[TASK] O interstitial near the interface of SiO₂ on both c-plane faces of 4H-SiC (model no. 3), 0.1 Å into the 4H-SiC from interface 1, the Si face, (0001), of 4H-SiC against SiO2, bonded to 1 C + 1 Si at charge 0 (remark: one site in one model; shallow levels aren't counted): thermodynamically stable charge state over the entire 4H-SiC band gap = 0.00 e